First-principles data

Task: estimate the transition-state theory on rev-vdW-DF2//r2SCAN+rVV10 result for bis(ethylcyclopentadienyl)ruthenium adsorbed on a full inhibitor layer of acetylacetone (enol) (bound by Hacac → C5H7O2* + H*; 0.7 per nm²) on amorphous SiO2 with 4.1 OH per nm² (1.45 nm² cell, gas at 10 Pa) (remark: not checked against measurements; one patch of a glass that a learned potential made; the slab has a lower form; with estimated vibrations).
Answer: log10(equilibrium coverage) of the molecularly adsorbed species at 250 °C, as a fraction of sites and with reactions neglected -5.8